Simulation summary

crystal	system	theory	remark	log10(k$_{f}$/s⁻¹) at 200 °C	log10(k$_{f}$/s⁻¹) at 300 °C	log10(k$_{f}$/s⁻¹) at 400 °C	log10 of the reverse rate constant in s⁻¹ at 300 °C, per site at unit coverages
BC(a) → B(a) + C(a) bond-breaking step on the Ru(10$\bar{1}$5) slab	-	harmonic transition-state theory on optB88-vdW//rev-vdW-DF2	the same calculation in rev-vdW-DF2 missed its lab check on barriers	1.2	3.2	4.6	2.7
reaction Mo(Cp)* → Mo* + (Cp)* on Mo(110)	-	harmonic transition-state theory on RPBE//rev-vdW-DF2	-	11.4	11.6	11.8	10.7
SiH* → H* + Si* on CO-precovered Rh(111) (7.9 CO/nm²)	1.01 nm² of surface per periodic cell	harmonic transition-state theory on r²SCAN+rVV10//rev-vdW-DF2	the same calculation in rev-vdW-DF2 missed its lab check on clean surfaces' barriers; the barrier may be too high, as the path starts above the reactants' lowest state; the slab's lower magnetic state isn't used	7.4	8.4	9.2	9.7